Computed values

Task: estimate the LDA (VWN) result for a 2D form of TiS2 (titanium disulphide) [#164] (1-layer slab) (remark: doubtful).
Answer: electronic density of states near the Fermi level (within about 0.2 eV) 0.174 states/eV per atom

Q: What does AM05 give for a Mo1 Na1 O1 S1(11-20) slab [#160] (4.6 Å thick film) (remark: doubtful: the cells may differ in a second way, such as a distortion that only some of them made, so their differences needn't come from the stated change)?
A: The electronic density of states near the Fermi level (within about 0.2 eV) is 0.466 states/eV per atom.

Q: What does GGA-PBE give for a (010)-cut slab of Ge1 Ni1 Pd1 Si1 (~12 Å thick, indexed on the ordered crystal's axes, outermost Ge replaced by Pt)?
A: The electronic density of states near the Fermi level (within about 0.2 eV) is 0.531 states/eV per atom.

Task: estimate the LDA result for Fe1 Ga1 [#221].
Answer: electronic density of states near the Fermi level (within about 0.2 eV) 1.294 states/eV per atom, average Fermi velocity 2.524 10⁵ m/s, spin polarization ratio near the Fermi energy -72.12 % and maximum spin magnetic moment on a single atom 0.734 μB

Q: What does GGA-PBEsol give for an As1 Nb1 P1 Ta1(100) slab [#44] (5.0 Å thick film)?
A: The electronic density of states near the Fermi level (within about 0.2 eV) is 0.725 states/eV per atom.

Task: estimate the LDA (VWN) result for Ag1 Li2 P1 [#194].
Answer: electronic density of states near the Fermi level (within about 0.2 eV) 0.073 states/eV per atom

Task: estimate the r²SCAN result for a Hf1 N2 Ti1(110) slab [#123] (4.3 Å thick film).
Answer: electronic density of states near the Fermi level (within about 0.2 eV) 0.495 states/eV per atom

Task: estimate the GGA-PBEsol result for an As1 Ni1 Rh1(100) slab [#129] (3.6 Å thick film).
Answer: electronic density of states near the Fermi level (within about 0.2 eV) 0.850 states/eV per atom